Simulation summary

Q: What does PBEsol give for Ti2PbC (P63/mmc) (+1.5% biaxial strain in the (0001) plane)?
A: The volume is 15.5 Å³/atom.

Task: estimate the PBEsol result for Bi2GeSe2Te2 (#44) (under 2 GPa).
Answer: volume 28.9 Å³/atom